Calculated properties

Task: estimate the vdW-DF-cx result for tetragonal ZnMg₂ [I4/mcm, No. 140].
Answer: mean density of states in a window of roughly ±0.2 eV centred on E_F 0.391 states/eV per atom